When a freestanding Hf0.5Zr0.5O2 membrane with (001) faces and 6 cation layers, derived from the tetragonal P42/nmc polymorph (indexing cell: 3.6 × 3.6 × 5.2 Å, cation order: alternating Hf/Zr planes, biaxial strain: +1.5%, adsorbates: none) is calculated with r2SCAN+rVV10 (remark: not checked against measurements; it may have no barrier to the lower form; only metastable), the interlayer separation Δz between cation planes 1 and 2 (plane 1 at the surface, two-face average) is 2.732 Å, the interlayer separation Δz between cation planes 2 and 3 (plane 1 at the surface, two-face average) is 2.580 Å and the interlayer separation Δz between cation planes 3 and 4 (plane 1 at the surface, two-face average) is 2.605 Å. When an isolated ZnO(110) slab of 10 cation planes built from the B1 (Fm-3m) phase (2×2 slab, coverage of 3 H2O per 51 Å² on each face) is calculated with r2SCAN+rVV10 (remark: not checked against measurements), the interlayer separation Δz between cation planes 1 and 2 (plane 1 at the surface, two-face average) is 1.625 Å, the interlayer separation Δz between cation planes 2 and 3 (plane 1 at the surface, two-face average) is 1.470 Å, the interlayer separation Δz between cation planes 3 and 4 (plane 1 at the surface, two-face average) is 1.527 Å, the interlayer separation Δz between cation planes 4 and 5 (plane 1 at the surface, two-face average) is 1.494 Å and the interlayer separation Δz between cation planes 5 and 6 (plane 1 at the surface, two-face average) is 1.516 Å. We ran r2SCAN+rVV10 on a free-standing (001) film of 10 cation layers cut from rutile (P42/mnm) GeO2 (2×2 cell, with 4 H2O taken up on each face per 78 Å² cell) (remark: not checked against measurements) and found that its interlayer separation Δz between cation planes 1 and 2 (plane 1 at the surface, two-face average) is 1.297 Å, its interlayer separation Δz between cation planes 2 and 3 (plane 1 at the surface, two-face average) is 1.515 Å, its interlayer separation Δz between cation planes 3 and 4 (plane 1 at the surface, two-face average) is 1.395 Å, its interlayer separation Δz between cation planes 4 and 5 (plane 1 at the surface, two-face average) is 1.466 Å and its interlayer separation Δz between cation planes 5 and 6 (plane 1 at the surface, two-face average) is 1.414 Å. We ran r2SCAN+rVV10 on an unsupported ultrathin film of rutile-phase TiO2 (P42/mnm) consisting of 6 cation planes parallel to (101) (2×1 cell (50 Å²), 1 O on each side, each exchanged for 2 Cl) (remark: not checked against measurements) and found that its interlayer separation Δz between cation planes 1 and 2 (plane 1 at the surface, two-face average) is 2.456 Å, its interlayer separation Δz between cation planes 2 and 3 (plane 1 at the surface, two-face average) is 2.508 Å and its interlayer separation Δz between cation planes 3 and 4 (plane 1 at the surface, two-face average) is 2.475 Å.